Yb dopant on the Ga sublattice at the (21-30)-plane 180° domain wall in wurtzite GaN, IDB*, kink density 1 per 2.5 cells, wall displacement via kink migration, charge 0, wall coverage one defect per 87 Å² | PBEsol on r2SCAN+rVV10 geometries (remark: not checked against measurements) | barrier for the wall to step through the defect (easier direction): 0.838 eV | barrier for the wall to step through the defect (harder direction): 0.849 eV | highest overall climb for the wall to pass the defect (easier direction): 1.208 eV | highest overall climb for the wall to pass the defect (harder direction): 1.274 eV | barrier for the same area of wall without the defect: 1.095 eV
H-terminated Si(100)-(2×1) with one H per dimer atom, reaction Si-H* + GaMe3 → Si-Me* + GaHMe2 (ligand's swap with surface hydrogen), cell area 1.18 nm² | transition-state theory on HSE06-D3(BJ)//r2SCAN+rVV10 (remark: not checked against measurements) | log10 of the rate of crossing the barrier in s⁻¹ (from the gas at 1 Torr, per free site, 100 °C): -8.7 | log10 of the rate of crossing the barrier in s⁻¹ (from the gas at 1 Torr, per free site, 200 °C): -6.9 | log10 of the rate of crossing the barrier in s⁻¹ (from the gas at 1 Torr, per free site, 300 °C): -5.7 | log10 of the rate of crossing the barrier in s⁻¹ (from the gas at 1 Torr, per free site, 400 °C): -4.8 | log10 of the rate constant of crossing the barrier in s⁻¹ (from the adsorbed state, 100 °C): -4.1 | log10 of the rate constant of crossing the barrier in s⁻¹ (from the adsorbed state, 200 °C): -0.9
a-In–Ga–Zn–O with cation ratio In:Ga:Zn = 1:2:1, Ga atom (bonded to 4 O; 3.21 Å from the defect) at interstitial H (charge -1; as H on metal; nearest metals Ga at 1.5 Å, Zn at 2.3 Å, Ga at 3.1 Å, Ga at 3.2 Å and Ga at 3.2 Å) | HSE06 on r2SCAN geometries (remark: such values missed their lab check; a learned potential made the glass; usually not the lowest form at this charge) | quadrupole coupling C_Q of ⁷¹Ga: 24.5 MHz
monoclinic P21/c HfO<sub>2</sub> co-doped with Si (6.25%) and Ce (6.25%) on the cation sublattice, cell and ions relaxed to zero stress, single Hf<sub>28</sub>Si<sub>2</sub>Ce<sub>2</sub>O<sub>64</sub> SQS cell | r2SCAN+rVV10 (remark: not checked against measurements) | energy relative to the polar Pca21 phase: -35.5 meV per formula unit
zinc-blende AlAs, (Si<sub>Al</sub>–O<sub>As</sub>) defect complex, charge 0, atom: Si with 3 As at 2.44 Å, part of the defect | r2SCAN meta-GGA | Bader charge of Si (ground state): 0.64 e
reactant complex of the gas-phase insertion WH2Cp2 + SiHCl → WH(SiH2Cl)Cp2, multiplicity: singlet | ωB97X-D3(BJ) | W-H distance (bond that the reaction breaks): 1.75 Å | W-H Mayer bond order (bond that the reaction breaks): 0.59 | W-Si distance (bond that the reaction forms): 2.98 Å | W-Si Mayer bond order (bond that the reaction forms): 0.46 | Si-H distance (bond that the reaction forms): 1.85 Å | Si-H Mayer bond order (bond that the reaction forms): 0.30
IrSi in Pnma, Li migration by the vacancy mechanism, on Si's site, paired with a vacancy of Si, axes b < a < c, rich limits set by the pure elements or spontaneous vacancies, ignoring other compounds | r2SCAN meta-GGA (remark: this method missed its lab check; diffusion in real samples may be far faster) | activation energy of diffusion with equilibrium vacancies (Ir-rich): 2.69 eV | activation energy of diffusion with equilibrium vacancies (Si-rich): 4.16 eV
Si_2Ge≡Ge• dangling bond with added F, near the SiO<sub>2</sub>/relaxed Si<sub>0.5</sub>Ge<sub>0.5</sub>(001) interface, 0.5 Å deep in Si<sub>0.5</sub>Ge<sub>0.5</sub>, measured from interface 2 | r2SCAN meta-GGA (remark: one site in one model; the site was built around H, so may be tight; a lower structure may be missing; not checked against measurements) | binding energy (positive if bound) relative to interstitial F 8.8 Å into the Si0.5Ge0.5 (Fermi level at the VBM of Si0.5Ge0.5): 1.76 eV | binding energy (positive if bound) relative to interstitial F 8.8 Å into the Si0.5Ge0.5 (Fermi level at mid-gap of Si0.5Ge0.5): 1.67 eV | binding energy (positive if bound) relative to interstitial F 8.8 Å into the Si0.5Ge0.5 (Fermi level at the CBM of Si0.5Ge0.5): 1.08 eV
short-circuited TaN(111)/HfO<sub>2</sub>(100)/TaN(111) heterostructure with Ta-terminated TaN and with HfO<sub>2</sub> in the tetragonal P42/nmc phase, film of 8 cation layers held to the polar phase's cell, pseudocubic indexing, 4-fold axis in-plane and aligned with the polar phase's long axis, rock-salt (B1) TaN in-plane strained to the film, abrupt, single domain | HSE06 band edges on the r2SCAN+rVV10 line-up (remark: this method missed its lab check; an electrode reconstructed) | electron barrier (mean of both interfaces): 1.25 eV | hole barrier (mean of both interfaces): 5.04 eV
gaseous AsH2(SiMe3), name: (trimethylsilyl)arsine | G0W0@ωB97X-D3(BJ)//ωB97X-D3(BJ) (remark: not checked against measurements) | binding energy of occupied level 11 (counted from the highest, with levels of like energy grouped): 22.2 eV | binding energy of occupied level 12 (counted from the highest, with levels of like energy grouped): 23.1 eV
a regular Si atom (as a self-trapping site) near the interface of SiO2 on Si(001) (model 4), 2.9 Å into the amorphous SiO2 from interface 1, at a site bonded to 4 O, Fermi level at the VBM of Si | HSE06 hybrid DFT (remark: one site in one model; not checked against measurements) | formation energy from the neutral site as built (charge 0): 0.00 eV
outward diffusion of F at the Pd(111) surface, 1.7 F atoms/nm², from its most stable site 2.15 to 4.3 Å deep to that on the surface | r2SCAN+rVV10 + harmonic transition-state theory on rescaled rev-vdW-DF2 geometries and vibrations (remark: not checked against measurements; a host atom moved far off its site; the saddle leads to a state with a displaced host atom) | log10 of the rate constant in s⁻¹ (200 °C): 3.3 | log10 of the rate constant in s⁻¹ (300 °C): 4.9 | log10 of the rate constant in s⁻¹ (400 °C): 6.0
reaction chd* → cyclo[CH2CHCHCHCHCH]* + H* on Si/Ti-terminated C54-TiSi2(131) (axes a < b < c), chd: 1,3-cyclohexadiene | harmonic transition-state theory on rev-vdW-DF2 (remark: this method missed its lab check on barriers) | log10 of the forward rate constant in s⁻¹ (200 °C): 7.9 | log10 of the forward rate constant in s⁻¹ (300 °C): 8.7 | log10 of the forward rate constant in s⁻¹ (400 °C): 9.3 | log10 of the backward rate constant in s⁻¹ (300 °C, per site at unit coverages): 9.2 | log10 of the reaction probability per collision from the gas (300 °C): 0.0
the gas-phase dissociative electron attachment e⁻ + PH(NEt2)2 → PH(NEt2)⁻ + NEt2 | r2SCAN-D4//ωB97X-D3(BJ) (remark: not checked against measurements) | thermochemical threshold energy at 0 K: 1.80 eV
reaction Ru(EtCp)(dmpd)* → Ru(EtCp)* + dmpd* on Ru(10-15) precovered with 5.9 O per nm², 1.69 nm² cell, dmpd: 2,4-dimethylpentadienyl | harmonic transition-state theory on optB88-vdW//rev-vdW-DF2 (remark: the same calculation in rev-vdW-DF2 missed its lab check on clean surfaces' barriers; the barrier may be far too high, as the path may not begin at the reactant's lowest pose; the layer rearranges into a higher form than its reference, and a lower one may exist; the search may have missed a lower arrangement of the layer; may be too fast, as any rise to the separated fragments isn't counted) | log10 of the reaction probability per collision from the gas (300 °C, if the layer doesn't block it): 0.0
antiparallel bilayer of GaSe-type AlS midway between AbbA BaaB and AbbA CbbC stacking, sites labeled bottom to top, uppercase for anions and lowercase for cations | optB86b-vdW (remark: not checked against measurements) | energy relative to AbbA BaaB stacking: 12.39 meV per unit cell | interlayer spacing between the facing atomic planes: 3.284 Å